Simulation summary

We ran LDA on Bi2As2Se4TeS (P2/m) (remark: doubtful: it includes the strain energy of another functional's geometry) and found that its E_mix (ref. BiAsSe2Te and BiAsSe2S, both R-3m) is 18.78 meV atom⁻¹. We ran r2SCAN+D3(BJ) on Bi4As4Se8TeS3 (Pm) (remark: doubtful: it includes the strain energy of another functional's geometry) and found that its E_mix (ref. BiAsSe2Te and BiAsSe2S, both R-3m) is 6.348 meV atom⁻¹.